Computed values

Formula & Symmetry & System & Theory & Result & lab value \\
\hline
Y3Ni2Ge3Si & P-62m & - & r²SCAN & magnetization M 0.00 μB per atom & - \\
BaB2C4 & Amm2 & - & r²SCAN & magnetization M 0.00 μB per atom & - \\
BaMg2Ge2 & I4/mmm & - & PBE & B0 43 GPa & - \\
Ca2BeP2 & Ibam & - & HSE06 & theoretical band-gap energy 1.50 eV & - \\
TlGaF4 & P4/mbm & - & HSEsol & theoretical direct gap Eg^dir 5.41 eV; theoretical band gap including spin-orbit coupling 5.14 eV; density 6.65 g/cm^3; energy above the lowest-energy combination of other phases 9 meV/atom & - \\
Fe4IrPtSi2 & P-4m2 & - & r²SCAN & density 11.11 g/cm^3; energy above the lowest-energy combination of other phases 57 meV/atom; cohesive energy (E_coh) 5.45 eV/atom; DOS at the Fermi level 0.25 per eV per atom & - \\
Sr4Zn2Sn3N8 & P-3m1 & - & r2SCAN+rVV10 & magnetization M 0.00 μB per atom & - \\
LuTiTaB6 & P6mm & no spin & r²SCAN & shear modulus G 239 GPa; Young's modulus E 543 GPa & - \\
Cr3F7 & C2/m & - & r2SCAN+U & average volume per atom 12.9 Å^3/atom & - \\
Na2Cr2TcO6 & Cm & - & r2SCAN+U & average volume per atom 11.5 Å^3/atom & - \\
calcium peroxide & Pa-3 & - & HSE06 & theoretical band-gap energy 5.73 eV & - \\
elpasolite Cs2NaYBr6 & Fm-3m & - & G₀W₀@r2SCAN (with r2SCAN's spin-orbit coupling added) & theoretical lowest direct energy gap at the G0W0 level including spin–orbit interaction 7.07 eV; theoretical G0W0+SOC direct–fundamental gap difference 0.00 eV & - \\
CsMoO2N & Pbcm & - & r²SCAN & average volume per atom 21.0 Å^3/atom & - \\
MnRuBr5 & P1 & - & r2SCAN+U+rVV10 & magnetization M 0.00 μB per atom & - \\
MgS2 & P-42_1m & - & HSEsol & E_form -0.90 eV/atom & - \\
ZrRh3B & Pm-3m & - & r²SCAN & density 9.81 g/cm^3; DOS at the Fermi level 0.017 per eV per atom & - \\
Li3AlS3 & C2 & - & r2SCAN+rVV10 & E_form -1.45 eV/atom & - \\
Ca2Ni2Zn15 & R-3m & - & r²SCAN & theoretical band-gap energy 0.00 eV & - \\
cobalt(II) sulfide & Fm-3m & - & r²SCAN & spin polarisation of the current along its most favourable direction 0.0 %; max. AM spin splitting 0.00 eV; mean altermagnetic band splitting 0.000 eV & - \\
NiTi2S4 & Cm & - & r2SCAN+rVV10 & density 3.98 g/cm^3; energy above the lowest-energy combination of other phases -2 meV/atom; cohesive energy (E_coh) 5.23 eV/atom & - \\
LuHfNbO6 & Pc & - & PBE & density 8.21 g/cm^3; energy above the lowest-energy combination of other phases 50 meV/atom; cohesive energy (E_coh) 7.22 eV/atom & - \\
Rb3Mn2O8 & R-3m & - & r²SCAN & density 3.68 g/cm^3; energy above the lowest-energy combination of other phases -20 meV/atom; cohesive energy (E_coh) 4.15 eV/atom; DOS at the Fermi level 0.51 per eV per atom & - \\
SrCuGe2O6 & P-1 & - & r²SCAN & largest atomic magnetic moment 0.67 Bohr magnetons; magnetization 0.00 T; energetic preference for ferromagnetism over the lowest-lying alternative ordering -3 meV per magnetic atom & - \\
lithium bromide & F-43m & - & r2SCAN+rVV10 & E_form -1.72 eV/atom & LiBr (Fm-3m): formation enthalpy = -350.2 kJ/mol (298 K) \\